monoclinic RuCoZr2Hf2Si4 in Cm was studied in TPSS (remark: doubtful: it includes the strain energy of another functional's geometry), where its ΔE_mix vs. C2/m HfZrCoSi2 and C2/m HfZrRuSi2 equals 10.21 meV/atom.